Calculated properties

Calculations on monoclinic Ag₆GaAl₅ (C2/m, no. 12) with DFT-r2SCAN yield an average atomic basin volume of silver from Bader analysis of 19.5 Å3, an average atomic basin volume of gallium from Bader analysis of 17.4 Å3 and an average atomic basin volume of aluminum from Bader analysis of 12.8 Å3. Calculations on C4H7Al3FN2O12P3 (P-1) with r2SCAN+rVV10 yield an average atomic basin volume of aluminum from Bader analysis of 3.4 Å3, an average atomic basin volume of carbon from Bader analysis of 10.6 Å3, an average atomic basin volume of phosphorus from Bader analysis of 2.7 Å3, an average atomic basin volume of oxygen from Bader analysis of 17.7 Å3, an average atomic basin volume of nitrogen from Bader analysis of 13.3 Å3 and an average atomic basin volume of hydrogen from Bader analysis of 5.7 Å3. Calculations on Zr6Ga2Al (P-62m) with DFT-r2SCAN yield an average atomic basin volume of zirconium from Bader analysis of 18.9 Å3, an average atomic basin volume of gallium from Bader analysis of 25.7 Å3 and an average atomic basin volume of aluminum from Bader analysis of 24.2 Å3. With r2SCAN+rVV10, we obtain for monoclinic KMgInCl₄ (P2₁/m, no. 11) an average atomic basin volume of potassium from Bader analysis of 21.3 Å3, an average atomic basin volume of magnesium from Bader analysis of 5.8 Å3, an average atomic basin volume of indium from Bader analysis of 30.9 Å3 and an average atomic basin volume of chlorine from Bader analysis of 35.9 Å3. Calculations on Bi4Ti3O12 (Aea2) with DFT-r2SCAN yield an average atomic basin volume of bismuth from Bader analysis of 17.7 Å3, an average atomic basin volume of titanium from Bader analysis of 7.1 Å3 and an average atomic basin volume of oxygen from Bader analysis of 12.8 Å3. With DFT-r2SCAN, we obtain for Sr2Pd4Ge3Sb (P-4m2) an average atomic basin volume of strontium from Bader analysis of 18.5 Å3, an average atomic basin volume of palladium from Bader analysis of 21.9 Å3, an average atomic basin volume of germanium from Bader analysis of 19.5 Å3 and an average atomic basin volume of antimony from Bader analysis of 24.2 Å3. With DFT-r2SCAN, we obtain for orthorhombic ScUSe₃ (Cmcm, no. 63) an average atomic basin volume of scandium from Bader analysis of 10.8 Å3, an average atomic basin volume of uranium from Bader analysis of 21.7 Å3 and an average atomic basin volume of selenium from Bader analysis of 29.7 Å3. With r2SCAN+rVV10, we obtain for orthorhombic K₂TiSeS₂ (Cmcm, no. 63) an average atomic basin volume of potassium from Bader analysis of 21.7 Å3, an average atomic basin volume of titanium from Bader analysis of 9.8 Å3, an average atomic basin volume of selenium from Bader analysis of 44.5 Å3 and an average atomic basin volume of sulfur from Bader analysis of 31.2 Å3. Calculations on monoclinic Fe₂P₂O₇ (C2/m, no. 12) with r2SCAN+U yield an average atomic basin volume of iron from Bader analysis of 13.3 Å3, an average atomic basin volume of phosphorus from Bader analysis of 2.8 Å3 and an average atomic basin volume of oxygen from Bader analysis of 17.6 Å3. Calculations on rhombohedral Cs₂B₁₂Br₁₂ (R-3, no. 148) with r2SCAN+rVV10 yield an average atomic basin volume of cesium from Bader analysis of 38.7 Å3, an average atomic basin volume of boron from Bader analysis of 6.1 Å3 and an average atomic basin volume of bromine from Bader analysis of 37.9 Å3. With DFT-r2SCAN, we obtain for Na2NpPuS4 (P2/m) an average atomic basin volume of sodium from Bader analysis of 9.6 Å3, an average atomic basin volume of neptunium from Bader analysis of 20.9 Å3, an average atomic basin volume of plutonium from Bader analysis of 20.6 Å3 and an average atomic basin volume of sulfur from Bader analysis of 32.8 Å3. Calculations on Ca2MnSbO6 (P-1) with r2SCAN+U yield an average atomic basin volume of calcium from Bader analysis of 11.4 Å3, an average atomic basin volume of manganese from Bader analysis of 7.9 Å3, an average atomic basin volume of antimony from Bader analysis of 8.8 Å3 and an average atomic basin volume of oxygen from Bader analysis of 13.0 Å3.